Computed values

rev-vdW-DF2 gives bilayer MoSSe at the midpoint between AbA/BcB and AbA/CaC stacking (bottom layer S-Mo-Se, top layer Se-Mo-S, read upward) (in-plane lattice strained +4% along both axes, site letters run upward, cations lowercase and anions uppercase) (remark: not checked against measurements; sensitive to the choice of valence shells) a ΔE relative to AbA BcB stacking of 18.50 meV per unit cell and a d_int (distance between the layers' facing atomic planes) of 3.257 Å.

r2SCAN meta-GGA gives Zn2SnO4 (P4122) with Sb on 12.5% of the Zn sites (3.1×10²¹ cm⁻³) (periodic array of neutral dopants, site beside 4 O, at the undoped r2SCAN lattice, site symmetry 2, no spin-orbit coupling) (remark: not checked against measurements; its carriers are neither clearly free nor bound) a VBM shift upon doping, with host-core alignment of -0.076 eV, a spectral weight PKm(k) of the valence band edge state of 87 % and a Sb character at the top of the valence band of 0.6 %.

r²SCAN+rVV10 gives the etch step I2(g) → I (on a further Si) + I (on a further Si), with the surface's Si-Si parted, and Si-H formed (the first reaction of I2 near the Si-Si back bond of (*Si)(*SiH)2SiI) on H-Si(110) surface with each top Si atom singly terminated (computational cell spanning 1.25 nm² in the surface plane) (remark: not checked against measurements) an energy change on adsorption of the intact reactant (negative if bound) of -0.43 eV and a reaction energy ΔEr (product relative to isolated reactants) of 0.78 eV.

rev-vdW-DF2 predicts that acetic acid adsorbed on Pt(111), with a quarter layer of O in fcc hollows (2×2) (molecular adsorption, coverage 0.94 nm⁻²) (remark: not checked against measurements; at best metastable, as a reacted form is lower in r2SCAN+rVV10) has an adsorption energy, defined as E(adsorbate/surface) − E(surface) − E(free adsorbate) of -0.71 eV.